NiSiO$_3$ (nickel metasilicate) (R$\bar{3}$), under uniaxial strain of -0.75% in the [0001] direction
functional: r²SCAN
min. optical phonon freq. at Γ (imag. as negative): 209.2 1/cm

Al3PSb2 (P3m1)
functional: r²SCAN
min. optical phonon freq. at Γ (imag. as negative): 50.88 1/cm